| Formula | Symmetry | System | Method | Remark | Result |
|---|---|---|---|---|---|
| amorphous SiO2 film surface with an areal OH density of 4.1/nm² | - | tetrakis(dimethylamido)molybdenum adsorbed on a full inhibitor layer of acetic acid (bound by AcOH + OH* → C2H3O2* + H2O; 3.4 per nm²), simulation cell cross-section 1.45 nm² | rev-vdW-DF2//r2SCAN+rVV10 | not checked against measurements; one patch of a glass that a learned potential made; the slab has a lower form | non-dissociative adsorption energy (negative if bound) -0.61 eV |
| gas-phase ion-pair formation e⁻ + Rh(allyl)2 → Rh(allyl)⁺ + allyl⁻ + e⁻ | - | - | ωB97M-V//ωB97X-D3(BJ) | not checked against measurements; unsure, as CCSD(T) disagrees | 0 K thermochemical threshold energy 8.84 eV |
| a single Mo adatom on W(100) | - | - | transition-state theory on RPBE with r2SCAN+rVV10's prefactor | the same calculation in r2SCAN+rVV10 missed its lab check on barriers; the prefactor is assumed, and may be tenfold off | single-path rate of place exchange between adatom and surface atom at 25 °C 5e-25 s⁻¹; single-path rate of place exchange between adatom and surface atom at 100 °C 1.4e-17 s⁻¹; single-path rate of place exchange between adatom and surface atom at 250 °C 4e-09 s⁻¹; single-path rate of place exchange between adatom and surface atom at 400 °C 0.00020 s⁻¹ |
| wz-Al0.67Sc0.33N with a cation-site Ga concentration of 8.33% | - | (0001) monodomain film, in-plane biaxial strain +2%, a single quasi-random Al28Sc16Ga4N48 configuration | GGA-PBEsol | not checked against measurements | piezoelectric stress constant e33 3.47 C/m²; piezoelectric stress constant e31 -0.75 C/m²; piezoelectric stress constant e15 -0.14 C/m²; substrate-clamped piezoelectric coefficient (e31,f) -3.86 C/m² |
| Ir | Fm-3m | Re on Ir's site at the top of the slip by 1/6[11-2] on (111) | PBEsol on r2SCAN geometries | not checked against measurements | segregation energy at the site closest to the fault plane (negative = bound) 0.102 eV; E_seg at the most stable site near the fault, negative for binding -0.125 eV |
| amorphous In-Zn mixed oxide with a molar In-to-Zn ratio of 1:3 | - | O atom (neighbours Zn at 1.93 Å (which has 4 O), Zn at 1.98 Å (4 O), Zn at 2.05 Å (5 O), In at 2.09 Å (6 O)), non-defective cell, melt-quench realization 1, spectrum broadened by 1 eV, photon energies calibrated using the experimental ZnO peak | r2SCAN with half a core hole | such values missed their lab check; a learned potential made the glass | X-ray absorption onset E_onset at the O K edge (0.25 Mb criterion) 531.78 eV; O K-edge XAS centroid (528–548 eV) 538.97 eV; oxygen K-edge absorption peak energy (1st of 3 peaks) 534.5 eV; O K-edge absorption peak energy (2nd of 3 peaks) 537.0 eV; O K-edge XANES peak position (peak 3 of 3) 538.3 eV |
| InGaZnO4 (amorphous, quench rate = 3 K/ps) | - | Zn atom (bonded to 5 O; 3.89 Å from the defect) at an O vacancy (charge +2; the missing O was bonded to 2 In, 1 Ga and 1 Zn; nearest metals Zn at 2.0 Å, In at 2.4 Å, Ga at 2.6 Å, In at 2.8 Å and Zn at 3.2 Å) | r²SCAN | not checked against measurements; a learned potential made the glass; without the cell's charged background, about 0.2 eV higher per unit of positive charge; with the core hole its sign may differ | initial-state contribution to the Zn 1s binding energy shift from the average over Zn atoms in the defect-free film -0.20 eV; Zn 1s binding energy shift in the initial-state approximation, relative to the same atom without the defect -0.05 eV |
| a-InGaZnO (In:Ga:Zn = 2:1:1) | - | O atom (bonded to 2 In and 2 Zn; 3.34 Å from the defect) at an O vacancy holding one H (charge +1; as H on metal; the missing O was bonded to 3 In and 1 Zn; nearest metals Zn at 1.9 Å, In at 2.1 Å, In at 2.5 Å, In at 2.6 Å and Zn at 3.5 Å) | LAK on r2SCAN geometries | such values missed their lab check; a learned potential made the glass | ¹⁷O C_Q -2.18 MHz |
| vacant O site in amorphous In–Zn oxide (In:Zn = 1:1) | - | model 7 (162 atoms/cell) | HSE | a learned potential made the glass; not checked against measurements; corrected for the glass's own relaxation | macroscopic migration barrier, highest saddle on the easiest long-range path minus deepest-site energy, q = +2 1.44 eV |
| zinc and vanadium co-doped AlN, hexagonal BN-like polymorph with planarity enforced, 33.3% and 16.7% of cation sites respectively | - | unstressed, disorder represented by a single Al24Zn16V8N48 quasirandom cell | GGA-PBEsol | not checked against measurements | E − Ewz 151.5 meV per formula unit |
| indium antimonide-I | - | iron dopant on an indium site, using elemental reference phases for the atomic chemical potentials | r2SCAN+rVV10 with HSE06 band edges | an unsure finite-size correction; not checked against measurements | defect formation energy with EF halfway between the VBM and CBM 1.74 eV; favored charge state for the Fermi level at the gap center 0.00 e |
| amorphous Ga-Zn mixed oxide with a molar Ga-to-Zn ratio of 1:5 | - | Zn atom (bonded to 4 O; 3.24 Å from the defect) at interstitial H (charge -1; as H on metal; nearest metals Zn at 1.6 Å, Zn at 1.7 Å, Zn at 2.2 Å, Zn at 2.8 Å and Zn at 3.2 Å) | HSE06 on r2SCAN geometries | such values missed their lab check; a learned potential made the glass; usually not the lowest form at this charge; includes a lasting rearrangement of the glass | C_Q (e²qQ/h) of ⁶⁷Zn -10.8 MHz |
| ZnF2(110) | - | reaction Zn* + 2 F* + Ga(NMe2)3(g) → Zn vacancy + ZnF(NMe2)(g) + GaF(NMe2)2(g) at a top Zn atom (originally bonded to 5 F), 1.65 nm^2 surface supercell | RPBE//r2SCAN+rVV10 | r2SCAN+rVV10 missed its lab check on which materials etch | overall reaction energy, normalised to the number of atoms removed 1.53 eV |
| bare, unpassivated (0001) surface of the α polymorph of Al2O3 | - | C atom (bonded to H and 2 C, and to Al of the surface) of intact adsorbed ZrCp(NMe2)3, adsorption density 0.73 nm⁻² | PBEsol ΔSCF on r2SCAN+rVV10 geometries | its lab check passed, but had no case like this; partly dissociated, with a bond stretched by over 18%; at best metastable, as a reacted form is lower | C 1s core-electron binding energy (CEBE) from the adsorbate-free substrate's vacuum level on a scale anchored to one measured line 289.43 eV |
| reaction of OH⁻(aq) with the low-k SiOCH model cluster Si(OH)2F-CH3 that cleaves the Si–C bond | - | with 3 extra explicit water molecules and 1 M etchant, via an associative route | DLPNO-CCSD(T)/CBS//B3LYP-D4 plus ωB97M-V/SMD solvation | this method missed its lab check | effective activation Gibbs energy at 25 °C (maximum rise above the lowest preceding minimum, reactants included) 136.9 kJ/mol; log10 of the reaction rate per bond in 1/s from the Eyring equation at 25 °C with 1 M etchant -11.2 |
| amorphous In-Ga mixed oxide with a molar In-to-Ga ratio of 3:1 | - | In atom (bonded to 6 O; to 5 O without the defect; 3.87 Å from the defect) at an O vacancy (charge 0; the missing O was bonded to 3 In and 1 Ga; nearest metals In at 1.9 Å, In at 2.2 Å, In at 2.5 Å, Ga at 3.1 Å and Ga at 3.5 Å) | r²SCAN | such values missed their lab check, which had only other elements; a learned potential made the glass; it may ionize in a larger cell; includes a lasting rearrangement of the glass; the sign means little, as η is near 1 | ¹¹⁵In quadrupole coupling C_Q (eQV_zz/h) 220 MHz; asymmetry parameter η of the electric field gradient tensor 0.99 |